Calculated properties

TiAs2O6ClF in #143 was studied in SevenNet-l3i5+D3(BJ) (machine-learned potential) (remark: doubtful: the cell and its end members may not have kept one structure), where its energy of mixing ΔE_mix (reference states: TiAs2O6F2 and TiAs2O6Cl2, both in space group P-3) equals -0.195 meV atom⁻¹.